Computed values

Formula	Case	Method	Remark	Result
atomic F adsorbed on bare TaC(100)	coverage 0.78 per nm²	r2SCAN+rVV10	-	deformation energy of the surface 0.65 eV; interaction energy between the deformed adsorbate and the deformed surface -6.11 eV; nonlocal correlation contribution to the adsorption energy (dispersion) -0.05 eV; ΔZPVE upon adsorption 0.05 eV; highest normal-mode wavenumber of the adsorbate in the harmonic approximation 570 1/cm
atomic Cl adsorbed on AlN(0001), with OH on three in four of the top Al atoms and H2O on the rest	coverage 1.00 per nm²	r2SCAN+rVV10	the slab has an unscreened polarization field; the surface is metastable, as it has a lower form; a bond of the surface opens	deformation energy of the surface 0.39 eV; interaction energy between the deformed adsorbate and the deformed surface -1.21 eV; nonlocal correlation contribution to the adsorption energy (dispersion) -0.12 eV; ΔZPVE upon adsorption 0.02 eV; highest normal-mode wavenumber of the adsorbate in the harmonic approximation 178 1/cm
ZnMe2 adsorbed on bare NiSi(010), in the setting Pnma, whose b is the shortest axis	0.89 intact molecules per nm²	r2SCAN+rVV10	the thin slab distorts; the surface is metastable, as it has a lower form; at best metastable, as a reacted form is lower in r2SCAN+rVV10	deformation energy of the surface 0.25 eV; adsorbate contribution to the deformation energy 1.19 eV; interaction energy between the deformed adsorbate and the deformed surface -2.48 eV; nonlocal correlation contribution to the adsorption energy (dispersion) -0.40 eV
WCl6 adsorbed on Cl-terminated Si(100)-(2×1) with one Cl per dimer atom	0.85 intact molecules per nm²	r2SCAN+rVV10	-	deformation energy of the surface 0.00 eV; adsorbate contribution to the deformation energy 0.00 eV; interaction energy between the deformed adsorbate and the deformed surface -0.36 eV; nonlocal correlation contribution to the adsorption energy (dispersion) -0.28 eV
adsorbed SiF4 on the NH-terminated TiN(111) surface, with NH groups occupying all of the next N positions	1.08 intact molecules per nm²	r2SCAN+rVV10	an idealized termination	deformation energy of the surface 0.01 eV; adsorbate contribution to the deformation energy 0.00 eV; interaction energy between the deformed adsorbate and the deformed surface -0.27 eV; nonlocal correlation contribution to the adsorption energy (dispersion) -0.19 eV; ΔZPVE upon adsorption 0.01 eV; highest normal-mode wavenumber of the adsorbate in the harmonic approximation 1020 1/cm
AlMe3 adsorbed on GaN(0001), with OH on three in four of the top Ga atoms and H2O on the rest	0.95 intact molecules per nm²	r2SCAN+rVV10	the slab has an unscreened polarization field; the surface is metastable, as it has a lower form; at best metastable, as a reacted form is lower in r2SCAN+rVV10	deformation energy of the surface 0.58 eV; adsorbate contribution to the deformation energy 0.61 eV; interaction energy between the deformed adsorbate and the deformed surface -2.54 eV; nonlocal correlation contribution to the adsorption energy (dispersion) -0.36 eV
O3 adsorbed on bare Cu(100)	coverage 0.99 per nm², intact	r2SCAN+rVV10	at best metastable, as a reacted form is lower in r2SCAN+rVV10	deformation energy of the surface 0.15 eV; adsorbate contribution to the deformation energy 1.24 eV; interaction energy between the deformed adsorbate and the deformed surface -5.09 eV; nonlocal correlation contribution to the adsorption energy (dispersion) -0.23 eV; ΔZPVE upon adsorption 0.03 eV; highest normal-mode wavenumber of the adsorbate in the harmonic approximation 820 1/cm
SiH4 adsorbed at the bare (100) face of cubic TaN, distorted	0.65 intact molecules per nm²	r2SCAN+rVV10	distant slab atoms move, so it may depend on the cell's size; the thin slab distorts; the surface is metastable, as it has a lower form; at best metastable, as a reacted form is lower in r2SCAN+rVV10	deformation energy of the surface 0.47 eV; adsorbate contribution to the deformation energy 3.11 eV; interaction energy between the deformed adsorbate and the deformed surface -4.81 eV; nonlocal correlation contribution to the adsorption energy (dispersion) -0.30 eV; ΔZPVE upon adsorption 0.04 eV; highest normal-mode wavenumber of the adsorbate in the harmonic approximation 2118 1/cm